AlTiO₃ [No. 148], bands: r2scan, kelvin: 600
functional: r2SCAN+DMFT on the frontier bands at 600 K, paramagnetic
paramagnet's gap by DMFT on the frontier bands: 1.9 eV
paramagnet's lasting local moment along one axis by DMFT on the frontier bands: 1 μB